First-principles data

Calculations on a surface Si atom (bonded to 3 O, and to N of the adsorbate; 1.4 Å below the adsorbate-free surface's top heavy atom) beside reacted ZrCp(NMe2)3 (split into C9H17N2Zr (on O) and C2H6N (on Si)) on surface of dried amorphous SiO2, with exposed Si atoms under strain and 1.4 free OH per square nanometre (adsorbed at an areal density of 0.69/nm²) with r²SCAN+rVV10 (remark: one small patch, and a learned potential made the glass; the surface is metastable, as it has a lower form; other products may be lower) yield a shortest Si–O bond of 1.62 Å, a longest Si–O bond length of 1.65 Å and a r(Si_surf–N_ads) of 1.69 Å.